Simulation summary

crystal & symmetry & system & theory & remark & result \\
\hline
rhombohedral CoBO$_{3}$ & No. 167 & $\mathrm{Co_{i}}$ & r2SCAN with HSE06 band edges & further charges may be stable & transition level above valence band (+2/0) 1.87 eV; transition level below conduction band (+2/0) 1.40 eV \\
MgO & Fm-3m & interstitial Cu & r2SCAN with HSE06 band edges & further charges may be stable & transition level above valence band (+2/+1) 1.22 eV; transition level below conduction band (+2/+1) 5.33 eV \\